{"compound": "SnBa₈Ge₃P₈", "space_group": "#1", "method": "DFT-r2SCAN", "mean nearest-neighbour (NN) distance of tin for a coordination number of 3 [Å]": 2.527}